We ran LDA on L12 MnPt3 (Pm-3m) and found that its density of states within about 0.2 eV of the Fermi level is 0.866 states/eV per atom, its mean Fermi velocity is 3.732 10⁵ m/s, its spin polarisation near the Fermi level is 36.70 % and its largest spin moment on one atom is 3.636 μB. In experiments on MnPt3 (Pm-3m), the ordered moment is 3.6 μB (Cu3Au type, for Mn, 77 K, atomically ordered). We ran PET-OMat-S (machine-learned potential) on Pd3Pt4Si (No. 139) ([110], [001] shear strain component = +3.38%) and found that its lowest optical phonon at the zone centre (negative if imaginary) is 61.67 cm⁻¹.